First-principles data

otherwise bare Si0.5Ge0.5(001)-2×1 surface, biaxially strained by −2.0% to match the in-plane lattice of Si, reaction PH* → P* + H* (decomposition of an adsorbed fragment; the group's H moves to a surface Ge atom that is bonded to its site) bridging neighbouring atoms of two dimers in one row (Si and Si), lateral cell area of 2.36 nm²
functional: transition-state theory on RPBE//r2SCAN+rVV10
remark: r2SCAN+rVV10 missed its lab check on barriers; one random arrangement of the alloy; the reference surface relaxed to a lower form
lg(k/s⁻¹) at 400 °C: 4.1
lg(k/s⁻¹) at 600 °C: 6.1
lg(k/s⁻¹) at 800 °C: 7.4
lg(k/s⁻¹) at 1000 °C: 8.3

amorphous In-Ga-Zn oxide (In:Ga:Zn = 4:2:3), O atom (bonded to 3 In and 1 Zn; 2.97 Å from the defect) at interstitial H (charge +1; as a hydroxyl; nearest metals Zn at 2.3 Å, Zn at 2.4 Å, Zn at 2.8 Å, In at 2.9 Å and Zn at 2.9 Å)
functional: r2SCAN
remark: not checked against measurements; a learned potential made the glass; without the cell's charged background, about 0.2 eV higher per unit of positive charge; with the core hole its sign may differ
initial-state O 1s core-level shift (CLS) from the mean O binding energy in the defect-free film: 0.20 eV
defect-induced initial-state shift in the O 1s binding energy of the same atom: -0.09 eV

dissociative ionization of gaseous SiF3I into SiF2I + F⁺ + 2 e⁻ by electron impact
functional: B2GP-PLYP-D3(BJ)//ωB97X-D3(BJ)
remark: not checked against measurements
0 K thermochemical threshold energy: 24.03 eV

a-Al2O3 with OH coverage of 7.2 nm⁻², surface Al atom (bonded to 5 O, and to N of the adsorbate; 1.9 Å below the adsorbate-free surface's top heavy atom) beside intact adsorbed tBuNH2, adsorbed at a surface density of 0.90 × 10¹⁴ per cm²
functional: r2SCAN on r2SCAN+rVV10 geometries
remark: one small patch, and a learned potential made the glass; the surface is metastable, as it has a lower form
ground-state partial charge on Al from Bader analysis: 2.51 e
net Bader charge of the core-ionized aluminum atom, core-hole charge included: 2.92 e